Computed values

## monoclinic Cs3Au3Tl (space group C2/m)
r2SCAN results
volume: 37.5 Å³ per atom

## TiPtSi (space group F-43m)
r2SCAN results
volume: 16.8 Å³ per atom